Computed values

1. gaseous TeOF3, name: trifluorooxotellurium: binary-encounter-Bethe (BEB) theory on G0W0 levels//ωB97X-D3(BJ) (remark: not checked against measurements) total electron-impact ionization cross section at 15 eV 0.175 Å², total electron-impact ionization cross section at 20 eV 1.55 Å², total electron-impact ionization cross section at 30 eV 4.24 Å², total electron-impact ionization cross section at 50 eV 7.10 Å², total electron-impact ionization cross section at 70 eV 8.23 Å², total electron-impact ionization cross section at 100 eV 8.67 Å²
2. the fifth intermediate in the aqueous oxidation of the Si-Si bond of SiF3-SiF3 (a cluster model of silicon) by H2O2, 3 further explicit waters, etchant at 1 mol/L, multistep oxidation; at this point: adduct: B3LYP-D4/C-PCM Si-Si distance (bond to the leaving group) 2.376 Å
3. GaAs in #216, Bi substituting for As at an undissociated screw dislocation, Burgers vector 1/2⟨110⟩, line along ⟨110⟩, core structure: glide set, reconstructed with a double period, one defect per 16.0 Å of line: r²SCAN distance from Bi to its nearest atom (in the bulk, charge 0) 2.64 Å, Löwdin charge of Bi (in the bulk, charge 0) 0.20 e, relaxation volume (in the bulk, charge 0) 15.7 Å³
4. amorphous indium zinc oxide with an atomic In:Zn ratio of 1:2, O atom (bonded to 1 In and 2 Zn; to 1 In and 3 Zn without the defect; 1.48 Å from the defect) at interstitial H (charge +1; as a hydroxyl; nearest metals Zn at 2.3 Å, Zn at 2.4 Å, Zn at 2.5 Å, In at 2.6 Å and Zn at 2.7 Å): HSE06 on r²SCAN geometries (remark: such values missed their lab check; a learned potential made the glass; includes a lasting rearrangement of the glass) quadrupole coupling C_Q of ¹⁷O 3.01 MHz
5. amorphous 1:2:1 indium-gallium-zinc oxide, Ga atom (with a share of the trapped electrons; neighbours O at 1.96, 1.98 and 2.01 Å; H at 1.76 Å; nearest metal Ga at 2.43 Å; 1.36 Å from the defect) at an O vacancy holding one H (charge -1; as H on metal; the missing O was bonded to 2 Ga and 1 Zn; nearest metals Ga at 1.4 Å, Ga at 2.1 Å, Zn at 2.6 Å, Ga at 2.9 Å and Ga at 3.1 Å): r²SCAN (remark: such values missed their lab check; a learned potential made the glass; it may ionize in a larger cell; metals trap two of the electrons, and in HSE06 such forms are almost never as stable as charge +1) quadrupole coupling C_Q of ⁷¹Ga 14.3 MHz, field-gradient asymmetry η 0.58
6. diamond cubic Si in Fd-3m, N on Si's site next to Se on Si's site, charge 0, spin 1/2, about C3v symmetry, nucleus: Si with 4 Si at 2.35 to 2.41 Å, 5.91 Å from the atom with the most spin, mean of 6 alike: PBEsol on HSE06 geometries (remark: the cell is far too small for this state; sensitive to the k-mesh) net spin on the atom (in its Voronoi cell) 0.007 electrons
7. rearranged form of bare monoclinic HfO2(001), then modified (O replaced by S: 11.4 per nm²), recoil ejection of S from the surface, kick along the outward normal to the S atom, which has 6 S-Hf bonds to the surface and lies 1.84 Å below the highest atom, 1.06 nm² cell at 0 K, one trajectory after a recoil of 10.09 eV: r²SCAN molecular dynamics kinetic energy of the S along the normal (at 6.99 fs) 9.47 eV, kinetic energy of the S along the normal (at 14.35 fs) 8.15 eV, kinetic energy of the S along the normal (at 21.02 fs) 6.61 eV, kinetic energy of the S along the normal (at 30.2 fs) 4.61 eV, kinetic energy of the S along the normal (at 41.37 fs) 2.87 eV, kinetic energy of the S along the normal (at 52.92 fs) 1.78 eV
8. RhAl in #221, antimony at the rhodium position (SbRh), rich limits set by the pure elements or spontaneous vacancies, ignoring other compounds: PBEsol on r²SCAN geometries (remark: not checked against measurements; may not be converged with the cell's size) solution energy (Rh-rich, Sb from bulk Sb) 5.19 eV, solution energy (Al-rich, Sb from bulk Sb) 3.25 eV
9. a parallel bilayer of SnS2 on GaS sliding from AbbA BcA to AbbA CaB stacking, sites lettered from the bottom, anions in capitals, strained to a common lattice: rev-vdW-DF2 (remark: not checked against measurements) peak interlayer shear stress (out of AbbA BcA stacking) 309 MPa
10. amorphous 3:1:1 indium-gallium-zinc oxide, Zn atom (with a share of the trapped electrons; neighbours O at 1.95 and 2.04 Å; H at 1.68 Å; nearest metal In at 2.57 Å; 1.68 Å from the defect) at an O vacancy holding one H (charge -1; as H on metal; the missing O was bonded to 2 In and 2 Zn; nearest metals Zn at 1.7 Å, Zn at 1.9 Å, In at 2.4 Å, Zn at 2.5 Å and Ga at 3.2 Å): r²SCAN (remark: not checked against measurements; a learned potential made the glass; it may ionize in a larger cell; metals trap two of the electrons, and in HSE06 such forms are almost never as stable as charge +1; includes a lasting rearrangement of the glass; without the cell's charged background, about 0.2 eV higher per unit of positive charge; with the core hole its sign may differ) initial-state Zn 1s binding-energy shift (relative to its element's mean in the defect-free film) 1.13 eV, initial-state Zn 1s binding-energy shift (relative to the same atom without the defect) 1.12 eV
11. InSb-I, interstitial carbon atom (C_i): r²SCAN+rVV10 distance from the C atom to its nearest neighbour, Sb (charge 0) 2.17 Å
12. amorphous indium gallium oxide with an atomic In:Ga ratio of 1:2, Ga atom (bonded to 4 O at 1.81 to 1.87 Å), defect-free, quenched sample 6: HSE06 on r²SCAN geometries (remark: such values missed their lab check; a learned potential made the glass) quadrupole coupling C_Q of ⁷¹Ga 17.5 MHz
13. cluster of 2 Re atoms on the bare RuAl(110) surface, lowest form found, unreacted with the surface: GGA-PBEsol (remark: the same calculation in r2SCAN+rVV10 missed its lab check) binding energy per atom against isolated adatoms (positive if bound) 0.36 eV, energy to detach one atom as an isolated adatom 0.71 eV, energy per atom relative to the bulk metal 1.92 eV, binding energy per atom against free atoms (positive if bound) 6.87 eV
14. bare Ru(0001), band of the antisymmetric deformation of CH3 bonded to three Ru (4 modes per cell) at the reacting site before the step AlMe2* → AlMe* + Me* (earlier: AlMe3 monomer dissociates at its bond to Me), 1.0 nm² cell: GGA-PBEsol (remark: such values missed their lab check in r2SCAN+rVV10; one Me had left the Al atom beforehand, which the equation doesn't show; other bonds also changed, which the equation doesn't show) harmonic wavenumber (intensity-weighted mean) 1218 cm-1
15. Pt in #225, Ir replacing Pt at the peak of the γ-surface path for a 1/6[11-2] displacement on (111): RPBE on r²SCAN geometries (remark: not checked against measurements) segregation energy (on the site nearest the fault plane, negative if bound) 0.035 eV, segregation energy (on the lowest site near the fault, negative if bound) -0.020 eV
16. interstitial F in a-InGaZnO4 cooled at a rate of 3 K ps⁻¹, charge -1, as a fluoride ion, with F bonded to Zn at 2.04 Å, In at 2.23 Å, Zn at 2.30 Å, In at 2.43 Å: r²SCAN (remark: a learned potential made the glass) highest harmonic wavenumber of the defect's atoms, with the host held 415 cm-1, Bader charge of that F -0.82 e
17. H/Rh(110) (single adatom): RPBE (remark: not checked against measurements) adsorption energy from the free atom (negative if bound) -2.601 eV
18. the reaction HI* → H* + I* on Ir(111) precovered with 5.8 I per nm², 1.03 nm² cell: RPBE//rev-vdW-DF2 activation barrier from the adsorbed reactant 0.23 eV, reverse activation barrier from the separately adsorbed products 0.88 eV
19. HfZrO4 in Pc, Sc on Hf's site next to interstitial H, polar orthorhombic phase, Hf and Zr in alternate (001) planes, charge -1, spin 1/2, about C1 symmetry, nucleus: O with 1 H at 1.00 Å, 1 Sc at 2.16 Å, 1 Zr at 2.24 Å and 1 Hf at 2.28 Å, 3.42 Å from the atom with the most spin: HSE (remark: this charge is never the stable one) principal ¹⁷O hyperfine value (smallest in size) -65.4 MHz, principal ¹⁷O hyperfine value (middle in size) -65.8 MHz, principal ¹⁷O hyperfine value (largest in size) -95.4 MHz, core-polarization part of the isotropic ¹⁷O hyperfine coupling 6.96 MHz
20. near-interface O vacancy with added NH, for a-SiO2 on a-InGaZnO4, 0.3 Å into the amorphous SiO2 from interface 1: HISS (remark: one site in one model; the passivant doesn't stay bonded at the defect; includes a wider rearrangement of the stack; the same calculation in HSE06 missed its lab check) transition level above valence band of amorphous InGaZnO4 (+3/+2) 1.59 eV, transition level above valence band of amorphous InGaZnO4 (+2/0) 2.24 eV
21. isolated Re adatom on single-layer MoTe2: r²SCAN+rVV10 distance to the nearest Te atom (at the easiest hop's saddle) 2.82 Å, height above the clean surface's outermost atom (at the easiest hop's saddle) 2.16 Å, Bader charge (at the easiest hop's saddle) 0.17 e, magnitude of its Hirshfeld spin moment (at the easiest hop's saddle) 4.61 μB
22. monoclinic Ga2O3, lithium–calcium defect pair (Li_i–Ca_Ga), charge +1, spin 1/2, on the Ga site with 6 O at a mean 2.00 Å, about C1 symmetry, nucleus: O with 3 Ga at 1.86 to 1.95 Å, 2.77 Å from the atom with the most spin: r²SCAN on HSE06 geometries quadrupole coupling eQVzz/h of ¹⁷O 6.26 MHz, net spin on the atom (in its Voronoi cell) 0.055 electrons
23. perovskite (BaTiO3)_8 containing 4 Ba-site Y and 4 Ti-site Al, one quasi-random cell, stress-free, space group P1: HSE06 on r²SCAN+rVV10 geometries (remark: not checked against measurements) calculated band gap 4.02 eV
24. hydroxylated monoclinic ZrO2(-111) surface (4.5 bridging OH/nm²), surface O atom (bonded to 2 H and Zr; donating an H bond to I; 1.0 Å above the adsorbate-free surface's top heavy atom) beside reacted HI (split into I (on Zr) and H (on O)), coverage 0.75 per nm²: r²SCAN on r²SCAN+rVV10 geometries (remark: other products may be lower) Bader charge of O (ground state) -1.33 e, Bader charge of O (with the core hole, counting its charge) -0.90 e